* neutral Na atom interacting with a neutral Xe atom in vacuum, lowest electronic state found, head-on collision, by centre-of-mass energy: scalar-relativistic CCSD(T) (remark: not checked against measurements; the basis may hold a barely bound electron too tightly) r_min(E = 3000 eV) 0.3501 Å
* neutral Cl atom interacting with a neutral Ru atom in vacuum, lowest electronic state found, head-on collision, by centre-of-mass energy: scalar-relativistic LDA (remark: not checked against measurements) r_min(E = 1000 eV) 0.552 Å, r_min(E = 3000 eV) 0.3785 Å
* an isolated pair of neutral Al and Sb atoms, lowest electronic state found, head-on collision, by centre-of-mass energy: scalar-relativistic MP2 (remark: not checked against measurements) r_min(E = 1 eV) 1.907 Å, r_min(E = 3 eV) 1.793 Å, r_min(E = 10 eV) 1.578 Å, r_min(E = 30 eV) 1.314 Å, r_min(E = 100 eV) 1.019 Å, r_min(E = 300 eV) 0.786 Å
* neutral Fe atom interacting with a neutral Bi atom in vacuum, lowest electronic state found, head-on collision, by centre-of-mass energy: scalar-relativistic ωB97M-V (remark: not checked against measurements; lacks spin-orbit coupling, which matters here) r_min(E = 1 eV) 2.031 Å, r_min(E = 3 eV) 1.900 Å, r_min(E = 10 eV) 1.686 Å, r_min(E = 30 eV) 1.445 Å, r_min(E = 100 eV) 1.159 Å, r_min(E = 300 eV) 0.905 Å